Simulation summary

Q: What does MACE-MPA-0 (machine-learned potential) give for PtPd2IrSi4 (space group No. 6)?
A: The G_VRH is 72.03 GPa and the modulus of elasticity (Hill average) is 189.1 GPa.